{"formula": "delta-Al3Ni2", "sg": "P-3m1", "case": "(0001)-oriented surface, film thickness 9.8 Å", "xc": "DFT (PBE)", "avg. NN distance rNN [Å]": 2.426, "z_max − z_min of the slab's atomic positions [Å]": 8.194, "separation of the closest pair of atoms [Å]": 2.412}
{"formula": "tetragonal NaCuSe", "sg": "P4/nmm", "case": "(100)-oriented surface, film thickness 6.0 Å", "xc": "r2SCAN meta-GGA", "electron affinity (EA) [eV]": 2.90}